rock-salt SrO (Fm-3m) / r2SCAN / ρ 5.01 g/cm³ / cohesive energy 5.29 eV atom⁻¹ [expt.: density = 5.1 g/cm³ (rock-salt), cohesive energy = 247 kcal/mol, or 5.36 eV per atom (298 K)]
β-B2O3 / r2SCAN+rVV10 / ρ 3.13 g/cm³ / decomposition energy ΔE_d (compound minus competing phases) -1864 meV atom⁻¹ / cohesive energy 6.81 eV atom⁻¹ [expt.: density = 3.11 g/cm³ (B2O3-II); B2O3 (phase not stated): cohesive energy = 3145.7 kJ/mol (298 K, enthalpy of atomisation at 298.15 K)]
Rh2MnGa (Fm-3m) / r2SCAN / mean atomic volume 14 Å^3/atom
Bi2Mn3O8F2 (C2/m) / r2SCAN / mean atomic volume 13 Å^3/atom
Hg3CdSb4 (P-1), non-spin-polarized / r2SCAN / heat of formation 0.0 eV atom⁻¹
K2TcCl6 (P21/c) / r2SCAN+rVV10 / heat of formation -1.7 eV atom⁻¹
RbOH·4H2O (Imm2) / r2SCAN+rVV10 / mean atomic volume 10 Å^3/atom
NaCrTiO4 (Pmma) / r2SCAN / incompressibility 88 GPa
NOCl (Pnma) / HSE06 / calculated E_g 3.2 eV
ThGe2O6 (C2/m) / r2SCAN+rVV10 / magnetization M 0.0 μB per atom
Mo2Ni3Ir3 (P-6m2) / r2SCAN / ρ 14.86 g/cm³ / decomposition energy ΔE_d (compound minus competing phases) 24 meV atom⁻¹ / cohesive energy 6.02 eV atom⁻¹ / density of states at the Fermi energy 0.70 per eV per atom
TmPd2Si (Pnma) / r2SCAN / heat of formation -1.0 eV atom⁻¹
Ac2TeI2 (R-3m) / r2SCAN+rVV10 / magnetization M 0.0 μB per atom
BaPt2Ge2 (I4/mmm) / r2SCAN / heat of formation -0.8 eV atom⁻¹
NaHSe (P3112) / r2SCAN / calculated E_g 2.9 eV
HgInAlTe4 (I-4) / r2SCAN / calculated minimum direct band gap 1.40 eV